HSE06 run on Mn₂Ge (P6₃/mmc, No. 194) finished: density of states within about 0.2 eV of the Fermi energy = 0.613 states/eV per atom, spin polarization around the Fermi energy = -52.82 %, largest local spin magnetic moment μ_spin = 4.261 μ_B
PBEsol run on CdZnCuMgSe₄ (I4̄, No. 82), P = 6 GPa finished: density of states within about 0.2 eV of the Fermi energy = 0.552 states/eV per atom
vdW-DF3-opt2 run on SnPd₂La₂As (P6̄m2, No. 187) finished: density of states within about 0.2 eV of the Fermi energy = 0.498 states/eV per atom
PBEsol run on TiGaSi (Cmcm), +2.4% biaxial strain in the (001) plane finished: density of states within about 0.2 eV of the Fermi energy = 0.513 states/eV per atom, energy relative to the unstrained structure = 11.15 meV atom⁻¹, mean biaxial stress (tension positive) = 4.824 GPa
BLYP run on InLu₂Se (R3̄m, No. 166), keeping the Sc₂InSe lattice finished: density of states within about 0.2 eV of the Fermi energy = 0.427 states/eV per atom, mean carrier speed at the Fermi energy = 5.296 10⁵ m/s
mBEEF run on Zr₂HfTi (P4/mmm, No. 123) finished: density of states within about 0.2 eV of the Fermi energy = 1.532 states/eV per atom, mean carrier speed at the Fermi energy = 3.806 10⁵ m/s
PBEsol+SOC run on Sn₂TaTi₃ (P3̄m1, No. 164) finished: density of states within about 0.2 eV of the Fermi energy = 0.771 states/eV per atom
HSE06 run on A15 V3Sb (Pm-3n) finished: density of states within about 0.2 eV of the Fermi energy = 0.299 states/eV per atom
PBEsol run on Au₂HfSc (Fm3̄m, No. 225) finished: density of states within about 0.2 eV of the Fermi energy = 0.950 states/eV per atom, mean carrier speed at the Fermi energy = 4.203 10⁵ m/s, shear modulus (VRH average) = 31.72 GPa, Young's modulus (Voigt–Reuss–Hill average) = 88.41 GPa, isotropically averaged Drude plasma energy = 5.341 eV, product of resistivity and electron mean free path, averaged over directions = 8.393 10⁻¹⁶ Ω m²
TM run on AlB2-type ScB₂, -1.6% equibiaxial strain in (0001) finished: density of states within about 0.2 eV of the Fermi energy = 0.306 states/eV per atom, mean carrier speed at the Fermi energy = 6.225 10⁵ m/s, energy relative to the unstrained structure = 9.300 meV atom⁻¹, mean biaxial stress (tension positive) = -8.839 GPa
r2SCAN run on Au₄YMg (F4̄3m, No. 216) finished: density of states within about 0.2 eV of the Fermi energy = 0.537 states/eV per atom
r2SCAN+SOC run on Cu₅AgAl₂ (P4/mmm, No. 123) finished: density of states within about 0.2 eV of the Fermi energy = 0.288 states/eV per atom
r2SCAN+SOC run on Zn₂Au₃Ta (P4/mmm, No. 123) finished: density of states within about 0.2 eV of the Fermi energy = 0.333 states/eV per atom
AM05+U run on ZnIrBa₂O₆ (Fm3̄m, No. 225) (remark: not the ground state) finished: density of states within about 0.2 eV of the Fermi energy = 0.495 states/eV per atom, spin polarization around the Fermi energy = 20.05 %, largest local spin magnetic moment μ_spin = 1.116 μ_B
PBEsol run on GaPt₃Ti₂ (P4/mmm, No. 123) (remark: doubtful) finished: density of states within about 0.2 eV of the Fermi energy = 0.972 states/eV per atom
PBEsol+SOC run on PdMoW₂ (P4/mmm, No. 123) finished: density of states within about 0.2 eV of the Fermi energy = 0.912 states/eV per atom, mean carrier speed at the Fermi energy = 3.400 10⁵ m/s
LDA+U run on AlNi₂La₂ (Immm, No. 71) finished: density of states within about 0.2 eV of the Fermi energy = 0.798 states/eV per atom
r2SCAN+SOC run on RhBaSi₃ (I4mm, No. 107) finished: density of states within about 0.2 eV of the Fermi energy = 0.367 states/eV per atom
HSE06 run on TiHfC (Fmmm, No. 69) finished: density of states within about 0.2 eV of the Fermi energy = 0.311 states/eV per atom
HSE06 run on NbTaHfC₃ (P3m1, No. 156), +2.4% equibiaxial strain in (112̄0) finished: density of states within about 0.2 eV of the Fermi energy = 0.234 states/eV per atom
MS1 run on Cu₄PtTa (F4̄3m, No. 216) finished: density of states within about 0.2 eV of the Fermi energy = 0.518 states/eV per atom
r2SCAN run on Nb₂TaS₂Se₄ (P3m1, No. 156) finished: density of states within about 0.2 eV of the Fermi energy = 0.604 states/eV per atom
optB86b-vdW run on CoIrGeSi (Pmn2₁, No. 31), keeping the IrPdGeSi lattice finished: density of states within about 0.2 eV of the Fermi energy = 0.771 states/eV per atom
MS-PBEl run on CoMn₂Ge (F4̄3m, No. 216) finished: density of states within about 0.2 eV of the Fermi energy = 1.074 states/eV per atom, mean carrier speed at the Fermi energy = 2.535 10⁵ m/s, spin polarization around the Fermi energy = -55.42 %, largest local spin magnetic moment μ_spin = 3.382 μ_B
r2SCAN run on GaAl3PN3 (Pm) finished: density of states within about 0.2 eV of the Fermi energy = 0.030 states/eV per atom, shear modulus (VRH average) = 96.86 GPa, Young's modulus (Voigt–Reuss–Hill average) = 242.1 GPa, Poisson's ratio (Voigt–Reuss–Hill average) = 0.249, theoretical Vickers hardness (Hv, empirical model) = 14.63 GPa, vL (polycrystal) = 8.871 km s⁻¹
LDA run on Ti₂N (P3̄m1, No. 164), keeping the Hf₂N lattice (remark: doubtful: a control may not isolate what it is meant to, or may not be quite as described) finished: density of states within about 0.2 eV of the Fermi energy = 1.055 states/eV per atom
vdW-DF-cx run on 1T-NbSe₂, strained +5.4% in shear between [112̄0] and [0001] finished: density of states within about 0.2 eV of the Fermi energy = 0.559 states/eV per atom, mean carrier speed at the Fermi energy = 5.011 10⁵ m/s, energy relative to the unstrained structure = 4.136 meV atom⁻¹, shear component of the stress tensor = 1.145 GPa
LDA run on NaCO3 (R-3c) (remark: doubtful: the average over energy may be far from the value at the Fermi level itself, and can even change the other way) finished: density of states within about 0.2 eV of the Fermi energy = 0.821 states/eV per atom
vdW-DF2 run on AgCoBa₂C (P4/mmm, No. 123), P = 3 GPa finished: density of states within about 0.2 eV of the Fermi energy = 0.635 states/eV per atom
HSE06 run on PtCoRuW (Pmmm, No. 47), keeping the WRuCoNi lattice finished: density of states within about 0.2 eV of the Fermi energy = 0.420 states/eV per atom, spin polarization around the Fermi energy = 30.56 %, largest local spin magnetic moment μ_spin = 1.853 μ_B
HSE06 run on Pt₂YLa (Amm2, No. 38) finished: density of states within about 0.2 eV of the Fermi energy = 0.556 states/eV per atom, mean carrier speed at the Fermi energy = 5.448 10⁵ m/s
TPSS run on LaSrO₄ (Cm, No. 8), +1.5% equibiaxial strain in (100) (remark: doubtful: the average over energy may be far from the value at the Fermi level itself, and can even change the other way) finished: density of states within about 0.2 eV of the Fermi energy = 1.156 states/eV per atom